Computed values

We ran PBEsol with a finer k-mesh on r2SCAN+rVV10 geometries on a shorted capacitor of polar (Pca21) Hf0.5Zr0.5O2 (001) between W(110) electrodes (8 cation planes thick, ordered alloy, bcc W strained to fit the film, abrupt single-domain model, polarization counted from cubic fluorite, with 1/2 O added and 1/2 H added for each outermost cation at its top interface) (remark: not checked against measurements) and found that its E<sub>up</sub> − E<sub>down</sub> per unit area is 0.03 J/m².
When an O atom (bonded to 1 In, 1 Ga and 1 Zn; 2.74 Å from the defect) (the higher in coupling of 2 such) at an O vacancy (charge +2; the missing O was bonded to 1 In and 2 Ga; nearest metals In at 2.0 Å, Ga at 2.6 Å, Ga at 2.7 Å, Zn at 3.1 Å and Zn at 3.3 Å) in amorphous phase of In-Ga-Zn-O with 2:1:1 cation stoichiometry is calculated with LAK on r2SCAN geometries (remark: such values missed their lab check; a learned potential made the glass), the C_Q (e²qQ/h) of ¹⁷O is 5.05 MHz.